Simulation summary

Formula  Symmetry  System  Theory  Result
orthorhombic samarium chromite  -  at 600 K  r2SCAN+U  median free path of the heat carriers 42 nm; median v_g (heat carriers) 3.2 km/s; median relaxation time of heat-carrying phonons 11 ps
Sr2InAlO5  Cmc21  at 600 K  DFT-r2SCAN  a-axis phonon thermal conductivity κ_ph 4.3 W m⁻¹ K⁻¹; lattice thermal conductivity along [010] 1.6 W m⁻¹ K⁻¹; κ_lat (c axis) 1.8 W m⁻¹ K⁻¹
Cr3Pt  Pm-3n  -  DFT-r2SCAN  magnitude of the spin contribution to the chromium magnetic moment in the presence of SOC 2.63 μ_B
B4DyMo  Pbam  at 300 K  DFT-r2SCAN  third-order anharmonic force in classically sampled thermal configurations as a percent of the harmonic force 12; percentage of the inverse lifetime of heat-carrying phonons due to four-phonon collisions 1; coherences' conductivity κ_C as a percentage of total lattice thermal conductivity 1
AlInSe3TeZn  P1  negative charge carriers (e⁻)  r2SCAN with spin–orbit coupling  thermopower at 900 K for a doping level of 1e+18 cm⁻³ -475 uV/K; thermopower at 900 K for a doping level of 1e+19 cm⁻³ -287 uV/K; thermopower at 900 K for a doping level of 1e+20 cm⁻³ -161 uV/K; thermopower at 900 K for a doping level of 1e+21 cm⁻³ -95 uV/K
cubic iron diselenide  -  -  DFT-r2SCAN  calculated min. direct gap 0.46 eV
olivine-type lithium lutetium silicate  -  -  DFT-r2SCAN  Li root mean square displacement (1D RMSD) at 0 K 0.101 angstrom; Lu root mean square displacement (1D RMSD) at 0 K 0.030 angstrom; Si root mean square displacement (1D RMSD) at 0 K 0.041 angstrom; O root mean square displacement (1D RMSD) at 0 K 0.056 angstrom
black P  Cmce  -  HSE06 with spin–orbit coupling  Seebeck coefficient S of the undoped material at room temperature -54 uV/K; Seebeck coefficient S of the undoped material at 600 K -43 uV/K; Seebeck coefficient S of the undoped material at 900 K -47 uV/K
HfN2OZr  I4mm  at 600 K  DFT-r2SCAN  a-axis κ_ph within one 100 nm crystallite 6.9 W m⁻¹ K⁻¹; b-axis lattice thermal conductivity of a single 100 nm grain 6.9 W m⁻¹ K⁻¹; single-grain lattice thermal conductivity κ_l (c axis, 100 nm grain) 4.5 W m⁻¹ K⁻¹
C3Ca3Se  P-6m2  negative charge carriers (e⁻)  HSE06 with spin–orbit coupling  thermopower at 600 K for a doping level of 1e+18 cm⁻³ -737 uV/K; thermopower at 600 K for a doping level of 1e+19 cm⁻³ -538 uV/K; thermopower at 600 K for a doping level of 1e+20 cm⁻³ -341 uV/K; thermopower at 600 K for a doping level of 1e+21 cm⁻³ -148 uV/K
CaNa2O12P4  P4/nbm  at 600 K  DFT-r2SCAN  third-order anharmonic force in classically sampled thermal configurations as a percent of the harmonic force 18; percentage of the inverse lifetime of heat-carrying phonons due to four-phonon collisions 20; coherences' conductivity κ_C as a percentage of total lattice thermal conductivity 37
FeMo3S4  P-1  at 300 K  DFT-r2SCAN  50% thermal conductivity accumulation frequency at 100 nm grain size 64 cm-1; 90% thermal conductivity accumulation frequency at 100 nm grain size 220 cm-1
hexagonal niobium diboride  -  at 300 K  DFT-r2SCAN  third-order anharmonic force in classically sampled thermal configurations as a percent of the harmonic force 14; percentage of the inverse lifetime of heat-carrying phonons due to four-phonon collisions 10; coherences' conductivity κ_C as a percentage of total lattice thermal conductivity 0.00
Ca6SSe5  C2/m  at 600 K  r2SCAN+rVV10  phonon frequency below which 50% of the heat is carried 63 cm-1; phonon frequency below which 90% of the heat is carried 123 cm-1
rubidium hexafluorohafnate (Rb2HfF6)  P-3m1  -  DFT-r2SCAN  static dielectric constant ε_0 8
O6Si2Sn  C2/c  at 300 K  DFT-r2SCAN  a-axis phonon thermal conductivity κ_ph 11 W m⁻¹ K⁻¹; lattice thermal conductivity along [010] 12 W m⁻¹ K⁻¹; κ_lat (c axis) 16 W m⁻¹ K⁻¹